First-principles data

1. Ba2ScAuS6 (#225): MACE-MPA-0 (machine-learned potential) bulk modulus 59 GPa